Q: What does DFT-PBEsol give for the (010) facet of CuFe2S3 (Pnma, orthorhombic) (9.6 Å film) (remark: doubtful: this method may have relaxed the cell to another structure than the given one)?
A: The surface energy γ is 0.92 J/m^2.

Task: estimate the r²SCAN+D3(BJ) result for Er substituting for Hf in 1T-HfS2 (P-3m1) (1 in 9).
Answer: substitutional energy -0.01 eV

Q: What does r²SCAN+SOC give for the (0001) facet of Mg4PdAu2 (R-3m, rhombohedral) (7.3 Å film)?
A: The surface energy γ is 0.88 J/m^2.

Q: What does DFT-r2SCAN give for Co3NiSe4S4 (C2/m, monoclinic) (remark: doubtful: it includes the strain energy of another functional's geometry)?
A: The formation energy is -0.34 eV atom⁻¹.

Task: estimate the DFT-HSE06 result for Ir incorporated on the Mg sublattice in post-perovskite magnesium metasilicate (1 in 6).
Answer: lattice constant a 2.669 angstrom, length of lattice vector b 9.337 angstrom, lattice constant c 6.773 angstrom, average nearest-neighbor distance at the 8-coordinate dopant site 2.307 angstrom and volume change per atom 4.253 %

Q: What does DFT-r2SCAN give for the (001) surface of RuSe2 (Pa-3) (6.0 Å film)?
A: The electron affinity χ is 4.26 eV.

Q: What does HISS give for In5As2Sb3 (Imm2, orthorhombic)?
A: The effective mass of electrons is 0.03 m₀.

Task: estimate the DFT-PBEsol result for Sb incorporated on the Se sublattice (site 7 of 7) in a sheet of Sn4SSe7 (1 in 21).
Answer: workfunction 5.61 eV

Task: estimate the DFT-HSE06 result for the (001) facet of Mg3MoN4 (C2/m, monoclinic) (12.1 Å film).
Answer: surface energy γ 1.07 J/m^2

Task: estimate the DFT-PBEsol result for FeAl6Ge2 (P-62m, hexagonal).
Answer: C33 150.6 GPa, C44 50.26 GPa, Poisson's ratio (Voigt–Reuss–Hill average) 0.262, polycrystalline P-wave velocity 6.204 km/s, transverse acoustic velocity v_T in polycrystalline form 3.522 km/s and Debye temperature Θ_D from the average sound velocity 465.3 K

Task: estimate the DFT-r2SCAN result for Hf4ZrC5 (I4/m).
Answer: formation energy -1.13 eV atom⁻¹

Q: What does DFT-r2SCAN give for neutral O in an interstitial position in Ta2NbN3 (P6_3/mmc, hexagonal) (48-atom cell, from the pure elements)?
A: The formation enthalpy is 1.94 eV.

Q: What does MACE-MPA-0 (machine-learned potential) give for the (101) facet of MnRh5In4 (P4/mmm, tetragonal) (9.3 Å film)?
A: The surface energy γ is 1.78 J/m^2.

Q: What does DFT-r2SCAN give for GaSi3Sn4Bi4 (Cm, monoclinic)?
A: The D(E) averaged from about 0.4 eV below to about 0.4 eV above E_F is 0.397 states/eV per atom and the maximum phonon frequency at Γ (simulation cell) is 225.1 cm⁻¹.

Task: estimate the HLE16 result for AgCd2GaSe4 (I-42m).
Answer: orientationally averaged effective hole mass (harmonic average) 0.568 m₀

Task: estimate the LAK result for the (11-20) facet of KTlO2 (R-3m, rhombohedral) (8.6 Å film).
Answer: ionization potential 4.76 eV

Q: What does DFT (LDA) give for Ta incorporated on the Cd sublattice in CdO (cadmium oxide) (Fm-3m, cubic) (1 in 16)?
A: The D(E) averaged from about 0.4 eV below to about 0.4 eV above E_F is 0.095 states/eV per atom.

Task: estimate the DFT-PBEsol result for a neutral N vacancy (site 3 of 8) in In4GaAl3N8 (Cm) (32-atom cell, from the pure elements).
Answer: formation enthalpy 3.73 eV

Task: estimate the DFT-r2SCAN result for Cs5KH4F2 (C2/m).
Answer: orientationally averaged effective hole mass (harmonic average) 1.144 m₀, modulus of rigidity (Hill average) 8.37 GPa, VRH-averaged elastic modulus E 20.75 GPa, mixing energy relative to K3H2F and Cs3H2F in the Immm structure 12.33 meV atom⁻¹, Poisson's ratio (Voigt–Reuss–Hill average) 0.239 and polycrystalline P-wave velocity 2.610 km/s

Q: What does DFT-HSE06 give for Sb incorporated on the Te sublattice (3-fold site) in Sn2Ge2Se3Te (Pm, monoclinic) (1 in 4) (remark: doubtful: it includes the strain energy of another functional's geometry)?
A: The substitutional energy is 1.26 eV.

Task: estimate the PBEsol+DMFT result for Rb2NaCuF6 (Fm-3m).
Answer: largest paramagnetic-state d-shell local moment at long times 1.795 μB and maximum instantaneous local moment of a d shell 1.843 μB

Q: What does r²SCAN+D3(BJ) give for Nb4Te7S (P3m1, trigonal)?
A: The theoretical energy band gap is 0.00 eV.

Q: What does DFT-PBEsol give for the (010) facet of B4PAs2Sb (Cm, monoclinic) (5.1 Å film)?
A: The surface energy γ is 1.59 J/m^2.

Q: What does r²SCAN+D3(BJ) give for the (101) facet of ScHf4Rh5 (P4/mmm, tetragonal) (12.6 Å film)?
A: The theoretical energy band gap is 0.00 eV.

Q: What does DFT (LDA) give for W incorporated on the Sc sublattice in Sc2NbSi2 (P4/mbm, tetragonal) (1 in 12) (remark: doubtful: it includes the strain energy of another functional's geometry)?
A: The substitutional energy is 0.80 eV.

Q: What does r²SCAN+SOC give for NbMo3Al4 (I4mm, tetragonal)?
A: The mean atomic volume is 15.7 Å³ per atom.

Task: estimate the r²SCAN+rVV10 result for the (100) surface of Ta6CrRu (I4/mmm) (11.2 Å film).
Answer: surface energy γ 3.20 J/m^2

Q: What does DFT-r2SCAN give for Ca2Pd6As3 (P31m, trigonal)?
A: The D(E) averaged from about 0.4 eV below to about 0.4 eV above E_F is 0.316 states/eV per atom.

Task: estimate the DFT-r2SCAN result for the (11-20) facet of Co3Al4 (R3m, rhombohedral) (6.8 Å film).
Answer: D(E) averaged from about 0.2 eV below to about 0.2 eV above E_F 0.502 states/eV per atom, electron spin polarization in an energy window around E_F -27.72 % and maximum local spin moment 1.872 μB

Task: estimate the DFT (LDA) result for a 2D sheet of LiSnBr3 (Cmc2_1, orthorhombic) (1 layer).
Answer: theoretical minimum vertical band gap 2.887 eV

Task: estimate the CHGNet 0.3.0 (machine-learned potential) result for the (10-10) facet of ZrTiMn4 (P-3m1, trigonal) (12.4 Å film).
Answer: surface energy γ 1.81 J/m^2

Q: What does r²SCAN+SOC give for TiNbO4 (Cm) (remark: doubtful: the result may have an error that comes from the set-up or the analysis)?
A: The D(E) averaged from about 0.4 eV below to about 0.4 eV above E_F is 0.488 states/eV per atom.